When IrAg2Zn8 (Immm) is calculated with r2SCAN meta-GGA, the cell volume per atom is 14.9 A^3/atom.

When CuMn3Cl8 (C2/m) is calculated with r²SCAN+U+rVV10, the hole effective mass at 16 degrees from the crystallographic a direction is 1.9 mₑ, the hole effective mass along [010] is 2.4 mₑ and the effective mass of holes at 16° to the ab-plane normal is 6.0 mₑ.

We ran r2SCAN meta-GGA on Y2Pd2Sn (C2/c) and found that its Sn 5p orbital occupancy per atom is 3.1 and its occupied Sn 5p band center relative to the Fermi level is -2.82 eV.

We ran r2SCAN meta-GGA on RhIr3ZnB3 (Pmmm, no. 47) and found that its stiffness coefficient c44 is 50.0 GPa, its stiffness coefficient c55 is 55.0 GPa and its stiffness coefficient c66 is 91.7 GPa.

We ran r2SCAN meta-GGA on antiperovskite Sc3AlC and found that its modulus of rigidity (G) is 90.4 GPa, its Young's modulus of elasticity is 211 GPa, its negative ratio of transverse to axial strain is 0.17, its density is 3.16 g/cm³, its modulus of hydrostatic compression is 106 GPa and its universal elastic anisotropy index is 0.01.

We ran r²SCAN+rVV10 on C8H11Cl2CuN2 (P-1, no. 2) and found that its distance to the convex hull is 203 meV per atom, its cohesive energy per atom is 4.51 eV atom⁻¹ and its density is 1.88 g/cm³.

When Nb9W (P21/m, no. 11) is calculated with r2SCAN meta-GGA, the mean Nb Bader volume is 17.4 Å³ and the mean W Bader volume is 20.7 Å³.

When SrCoAsO6 (P312, no. 149) is calculated with r²SCAN+U shifted to the HSE06 gap, the ordinary index no at 589 nm (E ⊥ c) is 3.08 and the index of refraction for c-polarized light (589 nm) is 2.43.